Calculated properties

Rb2AlH2F3 (Cmmm) was studied in r2SCAN, where its F 2p orbital occupancy per atom equals 5.7 and its barycentre of the filled part of the F 2p band referenced to the valence band edge Ev equals -3.89 eV.